Simulation summary

When the (001) surface of VNbO4 in I41/a, no. 88 (10.1 Å film) is calculated with WC, the WF is 4.52 eV.
When the (001) surface of YCoAl2 in Cmcm, no. 63 (14.0 Å film) is calculated with DFT (r2SCAN), the WF is 4.04 eV.
We ran hybrid DFT (HSE06) on the (100) surface of Hf3Te in I-4, no. 82 (11.1 Å film) and found that its WF is 3.47 eV.
When the (100) surface of MoRh2Co in I4/mmm, no. 139 (5.6 Å film) is calculated with hybrid DFT (HSE06), the WF is 4.54 eV.